compound & case & functional & remark & result \\
\hline
W(110) (clean surface) & reaction Hf(NEtMe)4 → C12H31HfN4* + H* (by C-H scission; Hf(NEtMe)4 = tetrakis(ethylmethylamido)hafnium) at a full inhibitor layer of butanethiol (bound by BuSH → C4H9S* + ½ H2; 6.1 per nm²), less one molecule per cell,, lateral cell area 1.48 nm², under 10 Pa of gas & transition-state theory on rev-vdW-DF2//r2SCAN+rVV10 & not checked against measurements; a higher saddle may lie on the way; the reference layer relaxed to a lower form; with estimated vibrations & Arrhenius activation energy at 250 °C, relative to the adsorbed state 2.44 eV; lg(k/s⁻¹) for the reaction starting from the adsorbed state, 250 °C -14.1; log10 of the reverse rate constant in s⁻¹ at 250 °C 8.7; log10 of the reaction probability per impingement at T = 250 °C -29.6 \\
a-HfO₂ (6.7 OH/nm²) & reaction O-H* + HfCp(NMe2)3 → O-Hf(C5H5)(NMe2)2* + HNMe2 (HfCp(NMe2)3 = (cyclopentadienyl)tris(dimethylamido)hafnium) at a full inhibitor layer of trimethoxy(phenyl)silane (bound by SiPh(OMe)3 + H* → SiC8H11O2* + CH4O; 2.5 per nm²), less one molecule per cell,, lateral cell area 1.19 nm², under 10 Pa of gas & transition-state theory on rev-vdW-DF2//r2SCAN+rVV10 & not checked against measurements; a surface atom is drawn up, over an unknown barrier; an unconfirmed saddle; one patch of a glass that a learned potential made; the reference layer relaxed to a lower form; the top may be a constrained point on the way into the layer; with estimated vibrations & Arrhenius activation energy at 250 °C, relative to the adsorbed state 1.40 eV; lg(k/s⁻¹) for the reaction starting from the adsorbed state, 250 °C -2.8; log10 of the reverse rate constant in s⁻¹ at 250 °C 8.6; log10 of the reaction probability per impingement at T = 250 °C -13.9 \\
Ru(0001) (clean surface) & reaction Ru(tmm)(CO)3 → Ru(tmm)(CO)2* + CO* (Ru(tmm)(CO)3 = tricarbonyl(trimethylenemethane)ruthenium) at a full inhibitor layer of benzenethiol (bound by PhSH → C6H5S* + ½ H2; 1.9 per nm²), lateral cell area 1.57 nm², under 10 Pa of gas & transition-state theory on r2SCAN+rVV10 & not checked against measurements; from a constrained structure, not a true saddle; the inhibitors move aside, over an unknown barrier; the top may be a constrained point on the way into the layer; with estimated vibrations & Arrhenius activation energy at 250 °C, relative to the adsorbed state 0.61 eV; log10(ν / s⁻¹) of the reaction out of the adsorbed state at 250 °C 12.8; lg(k/s⁻¹) for the reaction starting from the adsorbed state, 250 °C 7.0; log10 of the reverse rate constant in s⁻¹ at 250 °C 4.0; log10 of the forward rate per site in s⁻¹ at 250 °C, ignoring the reverse reaction -1.4 \\
a-SiO₂ (4.1 OH/nm²) & reaction O-H* + Al(iBu)3 → O-Al(iBu)2* + isobutane (Al(iBu)3 = triisobutylaluminium) at a full inhibitor layer of (dimethylamino)trimethylsilane (bound by SiMe3(NMe2) + H* → SiC3H9* + C2H7N; 2.8 per nm²), lateral cell area 1.45 nm², under 10 Pa of gas & transition-state theory on r2SCAN+rVV10 & not checked against measurements; one patch of a glass that a learned potential made; the slab has a lower form; with estimated vibrations & Arrhenius activation energy at 250 °C, relative to the adsorbed state 1.59 eV; log10(ν / s⁻¹) of the reaction out of the adsorbed state at 250 °C 11.7; lg(k/s⁻¹) for the reaction starting from the adsorbed state, 250 °C -3.6; log10 of the reverse rate constant in s⁻¹ at 250 °C -14.9; E_a,des of the gaseous product at 250 °C (Arrhenius) 0.30 eV; log10 of the prefactor of desorption of the gaseous product in s⁻¹ at 250 °C 15.3 \\
wz-CoO(0001) with 5.7 bridging OH nm⁻², as a model of the native oxide on cobalt & reaction [C2H5O]* + Ru(tmm)(CO)3 → [C2H5O]Ru(tmm)(CO)2* + CO (Ru(tmm)(CO)3 = tricarbonyl(trimethylenemethane)ruthenium) at a full inhibitor layer of ethanol (bound by EtOH + OH* → C2H5O* + H2O; 5.7 per nm²), lateral cell area 1.40 nm², under 10 Pa of gas & transition-state theory on rev-vdW-DF2//r2SCAN+rVV10 & not checked against measurements; from a constrained structure, not a true saddle; this method nearly closes the oxide's gap; with estimated vibrations & Arrhenius activation energy at 250 °C, relative to the adsorbed state 4.55 eV; lg(k/s⁻¹) for the reaction starting from the adsorbed state, 250 °C -30.8; log10 of the reaction probability per impingement at T = 250 °C -46.5 \\
clean TiN(100) surface & reaction [C4H9S]* + WF6 → F* + [C4H9S]WF5 at a full inhibitor layer of butanethiol (bound by BuSH → C4H9S* + ½ H2; 5.6 per nm²), less one molecule per cell,, lateral cell area 1.78 nm², under 10 Pa of gas & transition-state theory on r2SCAN+rVV10 & not checked against measurements; from a constrained structure, not a true saddle; the reference layer relaxed to a lower form; the top may be a constrained point on the way into the layer; with estimated vibrations & Arrhenius activation energy at 400 °C, relative to the adsorbed state 0.62 eV; lg(k/s⁻¹) for the reaction starting from the adsorbed state, 400 °C 6.2; log10 of the reaction probability per impingement at T = 400 °C -5.8 \\
Cu(100) (clean surface) & reaction [C4H9S]* + HfCl4 → Cl* + [C4H9S]HfCl3 at a full inhibitor layer of butanethiol (bound by BuSH → C4H9S* + ½ H2; 5.9 per nm²), lateral cell area 1.01 nm², under 10 Pa of gas & transition-state theory on r2SCAN+rVV10 & not checked against measurements; a higher saddle may lie on the way; from a constrained structure, not a true saddle; the true top may be higher; with estimated vibrations & Arrhenius activation energy at 250 °C, relative to the adsorbed state 2.06 eV; log10(ν / s⁻¹) of the reaction out of the adsorbed state at 250 °C 12.9; lg(k/s⁻¹) for the reaction starting from the adsorbed state, 250 °C -6.9; log10 of the reaction probability per impingement at T = 250 °C -21.2 \\
(2×1) oxygen-covered Mo(110) surface (½ ML in threefold sites) & reaction MoO2Cl2 → MoOCl2* + O* at a full inhibitor layer of butanethiol (bound by BuSH → C4H9S* + ½ H2; 5.0 per nm²), less one molecule per cell,, lateral cell area 1.82 nm², under 10 Pa of gas & transition-state theory on rev-vdW-DF2//r2SCAN+rVV10 & not checked against measurements; from a constrained structure, not a true saddle; the inhibitors move aside, over an unknown barrier; the reference layer relaxed to a lower form; the top may be a constrained point on the way into the layer; with estimated vibrations & Arrhenius activation energy at 400 °C, relative to the adsorbed state 0.75 eV; lg(k/s⁻¹) for the reaction starting from the adsorbed state, 400 °C 6.2; log10 of the reverse rate constant in s⁻¹ at 400 °C 2.4; log10 of the forward rate per site in s⁻¹ at 400 °C, ignoring the reverse reaction -3.0 \\
amorphous Si₃N₄ with 4.3 NH₂ and 4.3 NH per 100 Å² of surface & reaction N-H* + Y(MeCp)3 → N-Y(MeCp)2* + MeCpH (Y(MeCp)3 = tris(methylcyclopentadienyl)yttrium), lateral cell area 1.16 nm², under 10 Pa of gas & transition-state theory on optB88-vdW//r2SCAN+rVV10 & r2SCAN+rVV10 missed its lab check on sticking probabilities; its edge-sharing tetrahedra may be unusually reactive; one patch of a glass that a learned potential made; the reference surface relaxed to a lower form; the slab has a lower form & Arrhenius activation energy at 250 °C, relative to the adsorbed state 1.03 eV; lg(k/s⁻¹) for the reaction starting from the adsorbed state, 250 °C 3.1; log10 of the reverse rate constant in s⁻¹ at 250 °C 7.3; log10 of the reaction probability per impingement at T = 250 °C -0.8 \\
amorphous Al2O3 with 7.2 F per nm² & reaction F* + MoCl5 → Cl* + MoFCl4 at a full inhibitor layer of aniline (bound by aniline → aniline*; 0.9 per nm²), 1.11 nm² cell, gas at 10 Pa & transition-state theory on r2SCAN+rVV10 & not checked against measurements; from a constrained structure, not a true saddle; one patch of a glass that a learned potential made; the products lie above the transition state; the slab has a lower form; with estimated vibrations & Arrhenius activation energy at 400 °C, relative to the adsorbed state 0.68 eV; log10(ν / s⁻¹) of the reaction out of the adsorbed state at 400 °C 13.2; lg(k/s⁻¹) for the reaction starting from the adsorbed state, 400 °C 8.1; log10 of the reaction probability per impingement at T = 400 °C -3.2 \\
hydroxylated rutile SnO₂(110) carrying 4.7 terminal OH per nm² and 4.7 bridging OH per nm² & reaction O-H* + Ru(tmm)(CO)3 → O-Ru(CO)3(tmm·H)* (Ru(tmm)(CO)3 = tricarbonyl(trimethylenemethane)ruthenium) at a full inhibitor layer of (dimethylamino)trimethylsilane (bound by SiMe3(NMe2) + H* → SiC3H9* + C2H7N; 2.3 per nm²), lateral cell area 1.29 nm², under 10 Pa of gas & transition-state theory on rev-vdW-DF2//r2SCAN+rVV10 & not checked against measurements; from a constrained structure, not a true saddle; other bonds change too; sensitive to the slab's thickness; with estimated vibrations & Arrhenius activation energy at 250 °C, relative to the adsorbed state 3.62 eV; lg(k/s⁻¹) for the reaction starting from the adsorbed state, 250 °C -22.0; log10 of the reaction probability per impingement at T = 250 °C -37.4 \\
hydroxylated monoclinic ZrO2(-111), with 4.5 bridging OH per nm², carrying the product of O-H* + Ru(cymene)(chd) → O-Ru(cymene)(chd·H)* & reaction Ru(cymene)(chd·H)* + H2 → RuH(cymene)(chd·H)* + H* (with that H on an atom that held the fragment), lateral cell area 1.33 nm², under 10 Pa of gas & transition-state theory on ωB97M-V//r2SCAN+rVV10 & not checked against measurements; a lower path may exist; with estimated vibrations & Arrhenius activation energy at 250 °C, relative to the adsorbed state 0.96 eV; lg(k/s⁻¹) for the reaction starting from the adsorbed state, 250 °C 3.4; log10 of the reverse rate constant in s⁻¹ at 250 °C 4.6; log10 of the forward rate per site in s⁻¹ at 250 °C, ignoring the reverse reaction -5.0 \\